Calculated properties

r2SCAN meta-GGA gives Co1 Mn3 Nb2 (space group P6₃/mmc) a n(Nb 4d) per atom summed over filled states of 4.4, a niobium 4d band centre (filled states only, Fermi level at zero) of -2.25 eV, a n(Mn 3d) per atom summed over filled states of 5.7, a manganese 3d band centre (filled states only, Fermi level at zero) of -2.55 eV, a n(Co 3d) per atom summed over filled states of 7.8 and a cobalt 3d band centre (filled states only, Fermi level at zero) of -2.46 eV.

r2SCAN+rVV10 gives Na2MnScTe4 (space group P2/m) a Mn 3d partial density of states at the Fermi level per eV per Mn atom of 0.26, a Sc 3d partial density of states at the Fermi level per eV per Sc atom of 0.074, a Te 5s partial density of states at the Fermi level per eV per Te atom of 0.006 and a Te 5p partial density of states at the Fermi level per eV per Te atom of 0.43.

r2SCAN+U predicts that Fe1 Na1 O8 Ti3 (space group Cm) has an atomic volume of 11.2 Å³ per atom.

r2SCAN+U+rVV10 gives CsTlMn2Cl6 (space group C2/c) an electron DOS effective mass of 3.0 m_e, a NC (300 K) of 1.3e+20 per cm³, a CB1–CB2 separation within the CBM spin channel of 0.03 eV, a hole effective mass of 6.1 m_e, a hole DOS effective mass of 6.3 m_e and a VB effective density of states at room temperature of 4e+20 per cm³.